* LaPrSc2Pt4Ge4 in C2/m: PBEsol magnetic moment per atom 0.17 μ_B/atom
* ordered Hg0.5Zn0.5Te in P1, neutral tellurium vacancy defect (VTe) (site 6 of 6), supercell of 24 atoms: HSE06 calculated widest band gap in the vicinity of the Fermi level 1.462 eV, calculated HOMO-LUMO energy gap ΔE_HL 1.462 eV
* Pt2NiCu5 in R3m, (11-20) surface, 3.9 Å film: r2SCAN surface energy 1.94 J m⁻²
* cadmium chromium sulfide in I41/amd, substitutional aluminum on the cadmium site (AlCd), 1 of 4 replaced: LDA (remark: doubtful: the moment doesn't fit the electron count, so bands are partly filled on this k-mesh) net magnetic moment of the simulation cell (spin only) 24.28 μ_B, largest single-site spin moment (m_max) 3.271 μ_B
* MnRuIrGe in F-43m, (110) slab, t_film = 6.3 Å: HSE06 electron work function 4.41 eV
* Cs2MgSn in Cmcm: PBEsol arithmetic mean of the Voigt and Reuss shear moduli 5.39 GPa, Hill-averaged Young's modulus 13.98 GPa, ω_max(Γ) of the simulation cell 296.4 cm^-1, ν_VRH 0.298, longitudinal sound speed in the polycrystalline material 2.239 km s⁻¹, v_t (polycrystal) 1.202 km s⁻¹
* Mn2Fe2Co in R3m, (11-20) slab, t_film = 3.6 Å: PBEsol (remark: doubtful) electronic density of states near the Fermi level (within about 0.2 eV) 1.036 states/eV per atom, electron spin polarization in an energy window around E_F -33.18 %, largest single-site spin moment (m_max) 3.233 μ_B
* ScNbCo2Sb2 in Pmn21, neutral cobalt-on-scandium antisite (CoSc), supercell of 24 atoms: GW (G0W0@r2SCAN) calculated widest band gap in the vicinity of the Fermi level 0.807 eV, calculated HOMO-LUMO energy gap ΔE_HL 0.807 eV